Calculated properties

wurtzite gallium(III) nitride (P6_3mc), Sc–Ca defect pair (Sc(Ga)–Ca(Ga)), charge +1, spin 1, about Cs symmetry, nucleus: Ga with 4 N at 1.93 to 1.95 Å, 4.66 Å from the atom with the most spin, mean of 2 alike | r²SCAN on HSE06 geometries (remark: the sign means little, as η is near 1) | quadrupole coupling eQVzz/h of ⁶⁹Ga: 3.84 MHz